First-principles data

According to HSE, HfTiHg in P4/nmm, #129 (remark: without LO-TO splitting) has a top optical phonon of 281 cm-1.
At the r²SCAN level, SrAu2Si2 in I4/mmm (on the lattice of LaAu2Si2) (remark: without LO-TO splitting) shows a top optical phonon of 385 cm-1.
At the GGA-PBEsol level, BaPbHf2O6 in Imm2 (remark: without LO-TO splitting) shows a top optical phonon of 810 cm-1.
At the PET-OMAD-S (machine-learned potential) level, AuAgZnIn in F-43m, #216 (remark: without LO-TO splitting) shows a top optical phonon of 137 cm-1.